Computed values

LDA gives neutral N at an interstitial site in ZrPd₁₄Bi intermetallic [#123] (32-atom cell, μ_i = μ_i(pure element)) (remark: doubtful: it includes the strain energy of another functional's geometry) an energy of formation of 0.8 eV.